DFT results

Formula	Symmetry	System	Functional	Computed lowest direct bandgap [eV]
AuInGeSe₂S₂	C2	uniaxial strain ∥ [100]: +1.6%, transverse dimensions constant	PBEsol0	2.296